Computed values

When SrPdGa3 (Cmcm) is calculated with r²SCAN, the calculated band gap is 0.00 eV.

We ran r2SCAN+rVV10 on triclinic C6H7O3F (No. 1) and found that its calculated band gap is 5.41 eV.

We ran HSE on tetragonal Ag5DyF8 (No. 82) (remark: 4f levels left out) and found that its calculated band gap is 2.56 eV.

We ran HSE on orthorhombic Ba4F4FeGa2S6 (No. 62) and found that its calculated band gap is 3.35 eV.

We ran HSE on tetragonal AuH2Rb (No. 140) and found that its calculated band gap is 2.16 eV.

When triclinic C26H28N6 (No. 2) is calculated with HSE, the calculated band gap is 4.49 eV.

We ran HSE on La2NiN2 (I4/mmm) and found that its calculated band gap is 0.00 eV.

We ran r²SCAN on Y3Si2 (P4/mbm) and found that its calculated band gap is 0.00 eV.

When monoclinic NpS4Tl5 (No. 12) is calculated with r2SCAN+rVV10, the calculated band gap is 0.00 eV.

When hexagonal Au2Pd3Sr (No. 191) is calculated with HSE, the calculated band gap is 0.00 eV.

We ran r²SCAN on CaRh2Al3 (Cmcm) and found that its calculated band gap is 0.00 eV.

We ran HSE on orthorhombic Cl7K2RbSn2 (No. 44) and found that its calculated band gap is 2.99 eV.